DFT results

We ran DFT-PBE on the (010) surface of GaAlSb2 (Cm) (8.8 Å film) and found that its IP is 4.7 eV.